Computed values

HfZr<sub>2</sub>TiN<sub>4</sub>(11-20) slab (P-6m2), 6.2 Å slab
functional: MACE-MPA-0 (machine-learned potential)
E<sub>surf</sub>: 2.21 J m⁻²

TiPt8 (I4/mmm), (100) surface, 8.3 Å film
functional: MEAM (force field)
E<sub>surf</sub>: 2.29 J m⁻²